Computed values

Within PBE0-D3(BJ)/SMD//B3LYP-D4, Si–Si bond cleavage by aqueous NH2O⁻ at the (100)-like SiH(OH)-Si edge site of the H-terminated Si10 cage cluster (3 further explicit waters, etchant at 1 mol/L, associative path) (remark: this method missed its lab check) is found to have a ΔGPC relative to isolated reactants (T = 25 °C) of -61.8 kJ/mol.

the Si→C substitution at the coincident-site-lattice interface of C54 TiSi2(001) and Ru(0001) (one solute atom per 0.79 nm², matched at 1:3 surface cells, rotated by 29.9°, Ru strained by 2% and 1.4%, with a the shortest axis and c the longest) was studied in RPBE (remark: not checked against measurements; an idealized interface, with no sites tried inside the Ru; the solute relaxes over 1 Å off that site), where its segregation energy from its most stable form, off the lattice sites beside an empty Si site, in bulk TiSi2 (negative if bound) (most stable site) equals -0.58 eV.

Within DD-PBE0 on HSE06 geometries, C on Si's site next to interstitial C in 4H-SiC (P63mc) (4H polytype, charge +1, spin 1/2, on the quasi-cubic site of Si, about Cs symmetry, nucleus: C with 1 C at 1.52 Å and 3 Si at 1.88 to 1.98 Å, 1.52 Å from the atom with the most spin, mean of 2 alike) is found to have a carbon-13 contact hyperfine coupling of -13.2 MHz, a b(¹³C) (where A∥ = a + 2b) of 3.61 MHz and a net unpaired spin inside the atomic Voronoi polyhedron of 0.033 electrons.

Zirconium diffusion via vacancies in tantalum disilicide (P6_222) (on Ta's site, paired with a vacancy of Ta) was studied in optB86b-vdW on r2SCAN geometries (remark: not checked against measurements), where its solute–vacancy binding energy (positive = attractive) equals 0.10 eV.